Experiment gives unstrained GeO2 (trigonal, P3121) a = 4.985, c = 5.648 Å. Experiment gives unstrained GeO2 (α-quartz type, P3121) a density of 4.2797 g/cm³ (299 K, X-ray density). According to hybrid DFT (HSE06), quartz-type GeO2 (-1% uniaxial strain along [0001]) has an a of 5.078 Å, a unit-cell parameter c of 5.638 Å, a density ρ of 4.139 g/cm³, a mean distance to the closest neighbouring atom of 1.735 Å, a minimum distance from O to its nearest neighbors of 1.735 Å and a longest O–neighbour distance in the first coordination sphere of 1.740 Å.
According to DFT (r2SCAN), Cu3V (Pm-3m) (remark: doubtful) has a modulus of rigidity (Hill average) of 45.82 GPa, a Hill-averaged Young's modulus of 124.2 GPa, a ν_VRH of 0.355, a polycrystalline longitudinal sound velocity of 5.061 km/s, a transverse acoustic velocity vT in polycrystalline form of 2.399 km/s and an elastic-constant Debye temperature TD of 345.4 K.
According to DFT (PBEsol), Pt2AuAl (P4/mmm) has an elastic stiffness coefficient c33 of 256.7 GPa, an elastic stiffness coefficient c44 of 66.11 GPa, a ν_VRH of 0.374, a polycrystalline longitudinal sound velocity of 4.136 km/s, a transverse acoustic velocity vT in polycrystalline form of 1.853 km/s and an elastic-constant Debye temperature TD of 252.1 K.
According to DFT (r2SCAN), NbLi7O6 (R3) has a mh* (harmonic average over directions) of 1.263 m_e.
At the DFT (PBEsol) level, Ni2Pd2TiZr2As4 (Pm) (-3% biaxial strain in the (001) plane) shows a volume of 16 A^3/atom.
According to DFT (r2SCAN), PbCu2BeSe4 (Ama2) (+3% shear strain between [010] and [001]) has a mean distance to the closest neighbouring atom of 2.361 Å, a minimum distance from Se to its nearest neighbors of 2.259 Å and a longest Se–neighbour distance in the first coordination sphere of 2.469 Å.
At the r2SCAN+D3(BJ) level, PdN2F14 (I4/m) (+4.5% biaxial strain in the (001) plane) shows a strain energy per atom of 2.195 meV atom⁻¹ and an average in-plane stress (tensile positive) of 1.080 GPa.
According to mTASK, K2SiAsP (Ima2) has a me* of 1.34 m_e.